First-principles data

Ba4Sr5Mn8TiO27 (space group R3m) by DFT-r2SCAN => energy advantage of parallel spin alignment over the best alternative arrangement -126.1 meV per magnetic atom
Zr2FeAl3 (space group P6_3/mmc) by DFT-r2SCAN => energy advantage of parallel spin alignment over the best alternative arrangement -115 meV per magnetic atom
Co2NiGa (space group F-43m) by DFT-r2SCAN => energy advantage of parallel spin alignment over the best alternative arrangement -19.7 meV per magnetic atom
CoP (space group P21/c) by DFT-r2SCAN (remark: the magnetic order is undecided) => energy advantage of parallel spin alignment over the best alternative arrangement 0.0 meV per magnetic atom
Ba4Mn4MoO3(PO4)(P2O7)3 (space group P1) by r²SCAN+U => energy advantage of parallel spin alignment over the best alternative arrangement -15 meV per magnetic atom
NaCa3Mn4HSi8O23 (space group P1) by r²SCAN+U => energy advantage of parallel spin alignment over the best alternative arrangement -11 meV per magnetic atom
CuHf3V8O24 (space group P-1) by DFT-HSE06 => energy advantage of parallel spin alignment over the best alternative arrangement -12 meV per magnetic atom
CaPaSb2 (space group I41/amd) by DFT-r2SCAN => energy advantage of parallel spin alignment over the best alternative arrangement 47 meV per magnetic atom
orthorhombic perovskite SrRuO3 by DFT-r2SCAN => energy advantage of parallel spin alignment over the best alternative arrangement -21 meV per magnetic atom
Ta37Se30 (space group Pm) by r²SCAN+rVV10 (remark: the magnetic order is undecided) => energy advantage of parallel spin alignment over the best alternative arrangement -3 meV per magnetic atom
Fe2GaB2 (space group I4_1/amd) by DFT-r2SCAN => energy advantage of parallel spin alignment over the best alternative arrangement 46 meV per magnetic atom
Ti6NbV7S26 (space group P-3) by DFT-r2SCAN (remark: the magnetic order is undecided) => energy advantage of parallel spin alignment over the best alternative arrangement 0.0 meV per magnetic atom